## polar orthorhombic (Pca21) ZrO2 with Ca on 3.12% of the cation sites and compensating vacancies on 1.56% of the O sites, stress-free, one quasi-random Zr31CaO63 cell, single domain, axis 1 the long one and 3 along the polarization as counted from fluorite
GGA-PBEsol results
remark: not checked against measurements
elastic stiffness C44: 77 GPa
elastic stiffness C55: 76 GPa
elastic stiffness C66: 108 GPa

## polar orthorhombic Hf0.5Zr0.5O2 (S.G. 29, Pca21), 1.56% O site vacancies, uncompensated, (111) film at -2% biaxial strain, one quasi-random Hf16Zr16O63 cell, single domain, axis 1 the long one and 3 along the polarization as counted from fluorite
LDA results
remark: not checked against measurements
elastic stiffness C44: 93 GPa
elastic stiffness C55: 106 GPa
elastic stiffness C66: 145 GPa